DFT results

* IrB (space group Pnma, No. 62): r²SCAN computed band gap 0.00 eV